Calculated properties

r²SCAN+rVV10//rev-vdW-DF2 predicts that O2 on O-precovered Ru(10-15) (8.9 O/nm²) (cell cross-section 1.35 nm^2) (remark: the same calculation in rev-vdW-DF2 missed its lab check on clean surfaces; the layer rearranges into a higher form than its reference, and a lower one may exist; an adsorbed state may be short-lived; it may split as it lands; the search may have missed a lower arrangement of the layer) has a shift in adsorption energy vs. the clean surface (positive if weaker) of 1.02 eV.